{"formula": "Sr₂GaBiAs", "sg": "P2₁/m", "xc": "r²SCAN+rVV10", "wavelength (dip in reflectance) [nm]": 620, "reflectance (dip in reflectance) [%]": 29}
{"formula": "La₃MgAg₂", "sg": "P4/mmm", "xc": "r²SCAN", "wavelength (dip in reflectance) [nm]": 570, "reflectance (dip in reflectance) [%]": 52}
{"formula": "Y₂Ir₃Cu", "sg": "R3̄m", "xc": "r²SCAN", "wavelength (dip in reflectance) [nm]": 570, "reflectance (dip in reflectance) [%]": 53}
{"formula": "SrAgPb₂Cl₈", "sg": "P2/m", "xc": "r²SCAN+rVV10", "wavelength (dip in reflectance) [nm]": 480, "reflectance (dip in reflectance) [%]": 9}
{"formula": "EuC₂", "sg": "I4/mmm", "xc": "r²SCAN", "wavelength (dip in reflectance) [nm]": 470, "reflectance (dip in reflectance) [%]": 8}
{"formula": "HoIrSn", "sg": "P6̄2m", "xc": "r²SCAN", "wavelength (dip in reflectance) [nm]": 630, "reflectance (dip in reflectance) [%]": 41}
{"formula": "BiPdS", "sg": "P2₁3", "xc": "r²SCAN", "wavelength (dip in reflectance) [nm]": 460, "reflectance (dip in reflectance) [%]": 42}
{"formula": "LaAgPb", "sg": "P6₃mc", "xc": "r²SCAN", "wavelength (dip in reflectance) [nm]": 530, "reflectance (dip in reflectance) [%]": 53}
{"formula": "LaGeBi", "sg": "Cmcm", "xc": "r²SCAN+rVV10", "wavelength (dip in reflectance) [nm]": 510, "reflectance (dip in reflectance) [%]": 45}
{"formula": "HfTaNb₃", "sg": "Cmcm", "xc": "r²SCAN", "wavelength (dip in reflectance) [nm]": 530, "reflectance (dip in reflectance) [%]": 43}
{"formula": "La₇SiBi₂N₂", "sg": "I4/mmm", "xc": "r²SCAN+rVV10", "wavelength (dip in reflectance) [nm]": 740, "reflectance (dip in reflectance) [%]": 33}
{"formula": "ScRuP", "sg": "P6̄2m", "xc": "r²SCAN", "wavelength (dip in reflectance) [nm]": 690, "reflectance (dip in reflectance) [%]": 44}
{"formula": "GdPaRu₂", "sg": "P4/mmm", "xc": "r²SCAN", "wavelength (dip in reflectance) [nm]": 620, "reflectance (dip in reflectance) [%]": 51}
{"formula": "Cu₄Zn₃Al", "sg": "I4/mmm", "xc": "r²SCAN", "wavelength (dip in reflectance) [nm]": 600, "reflectance (dip in reflectance) [%]": 30}
{"formula": "MgHfNiCu", "sg": "F-43m", "xc": "r²SCAN", "wavelength (dip in reflectance) [nm]": 510, "reflectance (dip in reflectance) [%]": 37}
{"formula": "TiBe", "sg": "Pm3̄m", "xc": "r²SCAN", "wavelength (dip in reflectance) [nm]": 700, "reflectance (dip in reflectance) [%]": 52}
{"formula": "La₄AuSeS₂", "sg": "P2/m", "xc": "r²SCAN+rVV10", "wavelength (dip in reflectance) [nm]": 460, "reflectance (dip in reflectance) [%]": 16}
{"formula": "La₄C₂Br₅", "sg": "Immm", "xc": "r²SCAN+rVV10", "wavelength (dip in reflectance) [nm]": 650, "reflectance (dip in reflectance) [%]": 24}
{"formula": "LaRhGa4Ge2", "sg": "P4/mmm", "xc": "r²SCAN", "wavelength (dip in reflectance) [nm]": 430, "reflectance (dip in reflectance) [%]": 53}
{"formula": "Ti₄AuSnC₂", "sg": "P6̄m2", "xc": "r²SCAN", "wavelength (dip in reflectance) [nm]": 480, "reflectance (dip in reflectance) [%]": 45}
{"formula": "La₄InTe₂Se", "sg": "P2/m", "xc": "r²SCAN+rVV10", "wavelength (dip in reflectance) [nm]": 420, "reflectance (dip in reflectance) [%]": 21}
{"formula": "rock-salt NdS", "xc": "r²SCAN", "wavelength (dip in reflectance) [nm]": 400, "reflectance (dip in reflectance) [%]": 4}
{"formula": "Nb₂InC", "sg": "R3̄m", "xc": "r²SCAN", "wavelength (dip in reflectance) [nm]": 520, "reflectance (dip in reflectance) [%]": 47}
{"formula": "Hf₅Ru₄Pd", "sg": "P4/mmm", "xc": "r²SCAN", "wavelength (dip in reflectance) [nm]": 440, "reflectance (dip in reflectance) [%]": 42}
{"formula": "FeNi2ZnN", "sg": "P4/mmm", "xc": "r²SCAN", "wavelength (dip in reflectance) [nm]": 470, "reflectance (dip in reflectance) [%]": 35}
{"formula": "Ni₅RhIn₃Sn₃", "sg": "Pmm2", "xc": "r²SCAN", "wavelength (dip in reflectance) [nm]": 420, "reflectance (dip in reflectance) [%]": 37}
{"formula": "Sr₂CaCu₂", "sg": "P4/mbm", "xc": "r²SCAN", "wavelength (dip in reflectance) [nm]": 410, "reflectance (dip in reflectance) [%]": 45}
{"formula": "LaPd2AsP", "sg": "P4/nmm", "xc": "r²SCAN", "wavelength (dip in reflectance) [nm]": 630, "reflectance (dip in reflectance) [%]": 40}
{"formula": "Hf₆Os₇Al₁₆", "sg": "Fm3̄m", "xc": "r²SCAN", "wavelength (dip in reflectance) [nm]": 520, "reflectance (dip in reflectance) [%]": 47}
{"formula": "Y₆As₂Te₃Se", "sg": "C2/m", "xc": "r²SCAN+rVV10", "wavelength (dip in reflectance) [nm]": 630, "reflectance (dip in reflectance) [%]": 19}
{"formula": "ThCr₂Si₂", "sg": "I4/mmm", "xc": "r²SCAN", "wavelength (dip in reflectance) [nm]": 500, "reflectance (dip in reflectance) [%]": 48}
{"formula": "AgSe₂", "sg": "C2/m", "xc": "r²SCAN+rVV10", "wavelength (dip in reflectance) [nm]": 400, "reflectance (dip in reflectance) [%]": 18}